Simulation summary

According to r2SCAN + SOC, holes in In2Ca [No. 194] (remark: The undoped crystal's own electrons and holes change the coefficient by 10 μV/K or more up to 10²⁰ per cm³ at 300 K, up to 10²¹ at 600 K and up to 10²¹ at 900 K, and the second set's often at heavier doping and lower temperature too. Those values, of which some even have their sign reversed, hang on the overlap, and on giving electrons and holes the same relaxation time. r2SCAN can close a real gap. HSE06 gives these bands no gap) has a Seebeck coefficient at 600 K (doping 1e+18 per cm³) of -28 μV/K, a Seebeck coefficient at 600 K (doping 1e+19 per cm³) of -28 μV/K, a Seebeck coefficient at 600 K (doping 1e+20 per cm³) of -24 μV/K and a Seebeck coefficient at 600 K (doping 1e+21 per cm³) of 20 μV/K.
At the r2SCAN meta-GGA level, Ga2SrP2 [No. 194] (at a temperature of 600 K) shows a lattice thermal conductivity within one 100 nm grain (a) of 3.9 W/(m K), a lattice thermal conductivity within one 100 nm grain (b) of 3.9 W/(m K) and a lattice thermal conductivity within one 100 nm grain (c) of 2.6 W/(m K).
At the r2SCAN + SOC level, indium arsenide (remark: The undoped crystal's own electrons and holes change the coefficient by 10 μV/K or more up to 10¹⁹ per cm³ at 300 K, up to 10¹⁹ at 600 K and up to 10²⁰ at 900 K, and the second set's often at heavier doping and lower temperature too. Those values, of which some even have their sign reversed, hang on the gap, and on giving electrons and holes the same relaxation time. r2SCAN usually makes a gap too narrow. HSE06 gives these bands a gap of 0.32 eV) shows a undoped carriers of each sign (300 K) of 1.7e+17 per cm³, a undoped carriers of each sign (600 K) of 1e+18 per cm³ and a undoped carriers of each sign (900 K) of 3e+18 per cm³.
According to HSE06 hybrid DFT, nickel chromate [No. 63] has an electronic permittivity of 4.51, a refractive index of 2.12, a birefringence of 0.191, a reflectance below the gap of 0.129 and an electronic polarisability of 8.91 Å³ per formula unit.
According to r2SCAN + SOC, SnZnP14 [No. 62] (remark: The undoped crystal's own electrons and holes change the coefficient by 10 μV/K or more up to 10¹⁸ per cm³ at 900 K, and the second set's often at heavier doping and lower temperature too. Those values hang on the gap, and on giving electrons and holes the same relaxation time. r2SCAN usually makes a gap too narrow. In the DFT code and without spin-orbit coupling, HSE06 gives these bands a gap of 1.88 eV) has a undoped carriers of each sign (900 K) of 6.2e+16 per cm³.
At the r2SCAN meta-GGA level, lithium scandium pyrophosphate [No. 4] shows a strongest infrared line of 1113 cm-1, a strongest infrared line's intensity of 1733 km/mol, a total infrared intensity of 9469 km/mol and a highest polar longitudinal frequency of 1258 cm-1.
At the r2SCAN meta-GGA level, La3O3S [No. 148] shows a mean on site force constant (La) of 172 N/m, a mean on site force constant (O) of 112 N/m and a mean on site force constant (S) of 90 N/m.
At the HSE06 + SOC level, electrons in β-Sn2P2O7 [P-1] shows a Seebeck coefficient at 900 K (doping 1e+18 per cm³) of -610 μV/K, a Seebeck coefficient at 900 K (doping 1e+19 per cm³) of -412 μV/K, a Seebeck coefficient at 900 K (doping 1e+20 per cm³) of -218 μV/K and a Seebeck coefficient at 900 K (doping 1e+21 per cm³) of -49 μV/K.
According to HSE06 + SOC, electrons in marcasite-type iron diphosphide [No. 58] has a Seebeck coefficient at 300 K (doping 1e+18 per cm³) of -571 μV/K, a Seebeck coefficient at 300 K (doping 1e+19 per cm³) of -374 μV/K, a Seebeck coefficient at 300 K (doping 1e+20 per cm³) of -187 μV/K and a Seebeck coefficient at 300 K (doping 1e+21 per cm³) of -58 μV/K.
At the r2SCAN meta-GGA level, Sc5CuS8 [No. 216] shows an electron Frohlich coupling of 1.02, an electron polaron binding of 46 meV, an electron polaron mass of 0.82 m_e, a hole Frohlich coupling of 1.83, a hole polaron binding of 84 meV and a hole polaron mass of 3.8 m_e.
At the r2SCAN + SOC level, holes in ZnHfPN [No. 166] (remark: The undoped crystal's own electrons and holes change the coefficient by 10 μV/K or more up to 10¹⁹ per cm³ at 600 K and up to 10²⁰ at 900 K, and the second set's often at heavier doping and lower temperature too. Those values hang on the gap, and on giving electrons and holes the same relaxation time. r2SCAN usually makes a gap too narrow. HSE06 gives these bands a gap of 0.78 eV) shows a Seebeck coefficient at 900 K (doping 1e+18 per cm³) of 82 μV/K, a Seebeck coefficient at 900 K (doping 1e+19 per cm³) of 152 μV/K, a Seebeck coefficient at 900 K (doping 1e+20 per cm³) of 206 μV/K and a Seebeck coefficient at 900 K (doping 1e+21 per cm³) of 58 μV/K.
According to r2SCAN+rVV10, MnNa6Te4 [No. 186] (at a temperature of 300 K) has a lattice thermal conductivity of 0.63 W/(m K), an isotopically pure lattice thermal conductivity of 0.63 W/(m K), a lattice thermal conductivity in 100 nm grains of 0.53 W/(m K), a lattice thermal diffusivity of 0.47 mm²/s, an isochoric heat capacity of 1.34 MJ/(m³ K) and a heat capacity weighted anharmonic linewidth percent of frequency of 5.3.
At the r2SCAN+rVV10 level, SrCa3Te4 [Cmmm] shows a highest phonon frequency of 222 cm-1, a highest longitudinal phonon frequency at gamma of 222 cm-1, a mean phonon frequency of 119 cm-1, a Debye temperature of the mean phonon frequency of 228 K, a widest phonon gap of 0 cm-1 and a zero point energy of 22.1 meV/atom.
According to r2SCAN meta-GGA, AlNi2Hf2Sb [No. 122] has a mean longitudinal polar phonon of 32 meV.
At the r2SCAN meta-GGA level, BaMg3(P2O7)2 [P21/c] (at 600 K) shows a lattice thermal conductivity of 1.8 W/(m K), an isotopically pure lattice thermal conductivity of 1.8 W/(m K), a lattice thermal conductivity in 100 nm grains of 1.6 W/(m K), a lattice thermal diffusivity of 0.61 mm²/s, an isochoric heat capacity of 2.99 MJ/(m³ K) and a heat capacity weighted anharmonic linewidth percent of frequency of 3.6.
According to r2SCAN meta-GGA, LaAu2 [P6/mmm] has a superconducting gap of 0.18 meV, a gap spread of 51 %, a London penetration depth of 51 nm, a coherence length of 400 nm, a Sommerfeld coefficient with phonon enhancement of 8.1 mJ/(K² mol of formula units) and a states of both spins at Fermi level of 0.70 per eV per atom.